DFT results

r²SCAN+rVV10 predicts that Cs3AuPb4 in P-4m2 has a density of 6.64 g/cm³, a decomposition energy ΔE_d (compound minus competing phases) of 32 meV atom⁻¹ and an energy of cohesion of 2.66 eV per atom.
r2SCAN gives orthorhombic MoSi8Ti3 in C222 a density of 4.67 g/cm³, a decomposition energy ΔE_d (compound minus competing phases) of 26 meV atom⁻¹, an energy of cohesion of 5.25 eV per atom and a DOS at the Fermi level of 0.28 per eV per atom.
r2SCAN gives orthorhombic LaRh3Si2 in Imma a density of 8.49 g/cm³, a decomposition energy ΔE_d (compound minus competing phases) of -56 meV atom⁻¹, an energy of cohesion of 6.05 eV per atom and a DOS at the Fermi level of 0.16 per eV per atom.
r²SCAN+rVV10 gives CoPdS2Br2 in P-3m1 a density of 5.04 g/cm³, a decomposition energy ΔE_d (compound minus competing phases) of 69 meV atom⁻¹ and an energy of cohesion of 3.51 eV per atom.
r²SCAN+rVV10 predicts that tetragonal S2Ta5 in I4/mmm has a density of 13.54 g/cm³, a decomposition energy ΔE_d (compound minus competing phases) of 36 meV atom⁻¹, an energy of cohesion of 7.44 eV per atom and a DOS at the Fermi level of 0.40 per eV per atom.
r2SCAN predicts that tetragonal PSU in I4mm has a density of 8.18 g/cm³, a decomposition energy ΔE_d (compound minus competing phases) of -68 meV atom⁻¹, an energy of cohesion of 5.44 eV per atom and a DOS at the Fermi level of 0.46 per eV per atom.
PBE gives monoclinic vanadium(IV) oxide (VO2) in P21/c a density of 4.91 g/cm³, a decomposition energy ΔE_d (compound minus competing phases) of 123 meV atom⁻¹, an energy of cohesion of 6.12 eV per atom and a DOS at the Fermi level of 0.26 per eV per atom. Measurements on it find a density of 4.65 g/cm³ (specific gravity) and a cohesive energy of 5.96 eV per atom (heats of formation).
r²SCAN+rVV10 predicts that monoclinic Bi6Ca3Cl8Te2 in C2/m has a density of 5.31 g/cm³, a decomposition energy ΔE_d (compound minus competing phases) of 47 meV atom⁻¹ and an energy of cohesion of 3.48 eV per atom.
r²SCAN+rVV10 predicts that monoclinic ordered Sn0.25Si0.75S2 in C2 has a density of 2.74 g/cm³ and an energy of cohesion of 4.21 eV per atom.
r²SCAN+rVV10 gives tetragonal Cu4S4Ti in I-42m a density of 4.68 g/cm³, a decomposition energy ΔE_d (compound minus competing phases) of -35 meV atom⁻¹ and an energy of cohesion of 4.47 eV per atom.
r²SCAN+rVV10 predicts that TlCdCl3 in P4/mmm has a density of 5.44 g/cm³ and an energy of cohesion of 2.85 eV per atom. Experiment gives TlCdCl3 (phase not stated) a density of 5.31 g/cm³.
PBE predicts that Li2Mo5Ga in P4/mmm has a density of 7.79 g/cm³, an energy of cohesion of 4.55 eV per atom and a DOS at the Fermi level of 0.78 per eV per atom.
r2SCAN gives Ba2BC2N2(CN) in P21/m a density of 3.60 g/cm³ and an energy of cohesion of 5.74 eV per atom.
PBE gives orthorhombic Al5Ta4W6 in Cmmm a density of 13.51 g/cm³, a decomposition energy ΔE_d (compound minus competing phases) of 62 meV atom⁻¹, an energy of cohesion of 6.80 eV per atom and a DOS at the Fermi level of 0.64 per eV per atom.
r2SCAN gives Ba2V3F12 in R3 a density of 4.10 g/cm³ and an energy of cohesion of 5.23 eV per atom.
r²SCAN+D4 gives triclinic ordered Se4I0.5Br0.5 in P1 a density of 4.64 g/cm³.